Calculated properties

Crystal & Case & Method & Remark & Result \\
\hline
InP & interstitial Ta & HSE & a lower state may be missing; spin-orbit coupling matters here, and is left out; less sure for a partly filled d or f shell; this method missed its lab check & transition level above valence band (+2/+1) 1.31 eV; transition level below conduction band (+2/+1) 0.11 eV \\
alpha-AlF$_3$ & Cu substituting for Al & HSE & less sure for a partly filled d or f shell; the host's gap may be too narrow; this method missed its lab check & transition level above valence band (0/-1) 3.98 eV; transition level below conduction band (0/-1) 6.56 eV; transition level above valence band (-1/-2) 9.33 eV; transition level below conduction band (-1/-2) 1.20 eV \\